First-principles data

[r2SCAN] H_i defect in amorphous In-Ga-Zn oxide, cation ratio In:Ga:Zn = 1:1:4 (remark: a learned potential made the glass; not checked against measurements; some of its traps are shallow in r2SCAN, and may ionise in a larger cell): standard deviation over sites of the energy difference ΔE (hydroxyl adjacent to two trapped electrons minus hydride) at charge -1 = 0.37 eV
[HSE06] low-density a-InGaZnO4 (5.53 g/cm³) with interstitial H (remark: a learned potential made the glass; not checked against measurements; some of its traps are shallow in r2SCAN, and may ionise in a larger cell): standard deviation over sites of the energy difference ΔE (hydroxyl adjacent to two trapped electrons minus hydride) at charge -1 = 0.32 eV
[r2SCAN] interstitial H in amorphous In-Ga-Zn oxide (In:Ga:Zn = 2:1:1) (remark: a learned potential made the glass; not checked against measurements; some of its traps are shallow in r2SCAN, and may ionise in a larger cell): standard deviation over sites of the energy difference ΔE (hydroxyl adjacent to two trapped electrons minus hydride) at charge -1 = 0.41 eV
[DD-PBE0] interstitial H in non-crystalline In-Ga oxide of metal ratio In:Ga = 3:1 (remark: a learned potential made the glass; not checked against measurements; some of its traps are shallow in r2SCAN, and may ionise in a larger cell): standard deviation over sites of the energy difference ΔE (hydroxyl adjacent to two trapped electrons minus hydride) at charge -1 = 0.65 eV